First-principles data

With DFT (r2SCAN), we obtain for VO2F [P6_3/m, #176] a calculated band gap of 3.0 eV. Calculations on the SrFe2O4 (110) surface [Cmc2_1, #36] with DFT (r2SCAN) yield a surface energy of 1.2 J/m².